Calculated properties

1. twin boundary on (21-31) in hcp Ru: DFT (PBEsol) (remark: not checked against measurements) ideal work of separation 5.44 J/m²
2. Σ75 (7-51)[11-2] symmetric tilt grain boundary in fcc Cu: RPBE (remark: not checked against measurements) ideal work of separation 2.19 J/m²
3. bcc Mo(110)/S/bcc Mo(110) junction with 12.5 S atoms per nm², stacking from bottom to top, close-packed rows parallel: DFT (r2SCAN) (remark: this method missed its lab check; an idealized interface) W_sep at the weakest cut 0.61 J/m²
4. Σ3 [1-10] tilt ATGB in fcc Rh with (22-1) and (001) terminating planes: DFT (PBEsol) (remark: not checked against measurements) ideal work of separation 4.30 J/m²